DFT results

With WC, we obtain for Y3Ru2Cd in P4/mmm (remark: doubtful: the average over energy may be far from the value at the Fermi level itself, and can even change the other way) a density of states within about 0.4 eV of the Fermi level of 0.618 states/eV per atom.
With v2-sregTM, we obtain for InMg₂Nb₂Ti in Amm2, #38 (1 + 1 superlattice) a density of states within about 0.4 eV of the Fermi level of 0.948 states/eV per atom.
With LDA, we obtain for NiPt₂Zr₃ in P2₁/m, #11 a density of states within about 0.4 eV of the Fermi level of 0.772 states/eV per atom.
Calculations on C₃Mo₂Nb₂ in R3̄m, #166 (2 + 2 superlattice) with LDA yield a density of states within about 0.4 eV of the Fermi level of 0.455 states/eV per atom.
With PBEsol, we obtain for Ag₄AlLaY₂ in P4/nmm, #129 (2 + 2 superlattice) a density of states within about 0.4 eV of the Fermi level of 0.716 states/eV per atom.
Calculations on BaCa2Zn2In2 in R-3m with HSEsol yield a density of states within about 0.4 eV of the Fermi level of 0.343 states/eV per atom.
With r2SCAN, we obtain for FeRhTi₂ in Fm3̄m, #225 a density of states within about 0.4 eV of the Fermi level of 0.659 states/eV per atom, a spin polarisation near the Fermi level of 32.25 % and a largest spin moment on one atom of 1.643 μB.
With PBEsol, we obtain for HfPb2 in Cmcm a density of states within about 0.4 eV of the Fermi level of 0.467 states/eV per atom.
With HISS, we obtain for BPt₂ in P6₃/mmc, #194 a density of states within about 0.4 eV of the Fermi level of 0.410 states/eV per atom.
Calculations on rock-salt indium phosphide with LDA+SOC yield a density of states within about 0.4 eV of the Fermi level of 0.501 states/eV per atom.
With PBEsol, we obtain for AgAuCuS₂ in Pmmn, #59 (2 + 2 superlattice) a density of states within about 0.4 eV of the Fermi level of 0.284 states/eV per atom.
Calculations on N₄OsRu in P2/m, #10 (1 + 1 superlattice) with PBEsol+SOC yield a density of states within about 0.4 eV of the Fermi level of 0.448 states/eV per atom.
Calculations on CoMn₂NiSi₂ in Pmc2₁, #26 (1 + 1 superlattice) with HSE06 yield a density of states within about 0.4 eV of the Fermi level of 0.281 states/eV per atom, a spin polarisation near the Fermi level of -12.03 % and a largest spin moment on one atom of 3.596 μB.
Calculations on Ge₄La₂NiPt in Amm2, #38 (1 + 1 superlattice) with mBEEF yield a density of states within about 0.4 eV of the Fermi level of 0.411 states/eV per atom.
Calculations on YPtGe2 in Cmcm with r2SCAN yield a density of states within about 0.4 eV of the Fermi level of 0.302 states/eV per atom.
With vdW-DF3-opt2, we obtain for Co₂CuO₄Pt in P2/c, #13 (2 + 2 superlattice) a density of states within about 0.4 eV of the Fermi level of 0.473 states/eV per atom.
With rev-vdW-DF2, we obtain for NbMoS4 in R-3m (1 + 1 superlattice) a density of states within about 0.4 eV of the Fermi level of 0.480 states/eV per atom.
With BEEF-vdW, we obtain for indium(I) sulfide in R3̄m, #166 a density of states within about 0.4 eV of the Fermi level of 0.325 states/eV per atom.
With HISS, we obtain for Ir₅Ta in C2/m, #12 a density of states within about 0.4 eV of the Fermi level of 0.529 states/eV per atom.
With HSE06, we obtain for Ir3PtNi2 in P3m1 a density of states within about 0.4 eV of the Fermi level of 0.566 states/eV per atom.
Calculations on Hf2Zr2C2SeS in P-6m2 (1 + 1 superlattice) with WC yield a density of states within about 0.4 eV of the Fermi level of 0.223 states/eV per atom.
Calculations on SnPbTe2 in P-6m2 (2 + 2 superlattice) with r2SCAN yield a density of states within about 0.4 eV of the Fermi level of 0.126 states/eV per atom.
Calculations on BiGaS in C2/m, #12 with rev-vdW-DF2 yield a density of states within about 0.4 eV of the Fermi level of 0.070 states/eV per atom.
Calculations on Co₂GeLaSiZr in P2/c, #13 (2 + 2 superlattice) with PBEsol yield a density of states within about 0.4 eV of the Fermi level of 0.765 states/eV per atom.
Calculations on MnFeCo2Si2 in Pmc21 (1 + 1 superlattice) with rVV10 yield a density of states within about 0.4 eV of the Fermi level of 0.826 states/eV per atom, a spin polarisation near the Fermi level of -21.26 % and a largest spin moment on one atom of 2.582 μB.
Calculations on ordered Hf₀.₅Zr₀.₅In₃ in P4/nmm, #129 (2 + 2 superlattice) with r2SCAN yield a density of states within about 0.4 eV of the Fermi level of 0.291 states/eV per atom.
Calculations on CuGeAsTe in R3m with WC yield a density of states within about 0.4 eV of the Fermi level of 0.306 states/eV per atom.
With PBEsol, we obtain for Ir₅Mn in Cmmm, #65 a density of states within about 0.4 eV of the Fermi level of 0.902 states/eV per atom, a spin polarisation near the Fermi level of 20.06 % and a largest spin moment on one atom of 2.221 μB.
Calculations on CoLaSr in Cmcm, #63 with optB86b-vdW yield a density of states within about 0.4 eV of the Fermi level of 1.428 states/eV per atom.
Calculations on AlGa₂MgZn₄ in C2/m, #12 (1 + 1 superlattice) with r2SCAN yield a density of states within about 0.4 eV of the Fermi level of 0.281 states/eV per atom.
With HISS+SOC, we obtain for AuSF in C2/m a density of states within about 0.4 eV of the Fermi level of 0.403 states/eV per atom.
With r2SCAN-L, we obtain for Hf₂S₂Se₅Sn₂Te in P3m1, #156 (4 + 4 superlattice) a density of states within about 0.4 eV of the Fermi level of 0.141 states/eV per atom.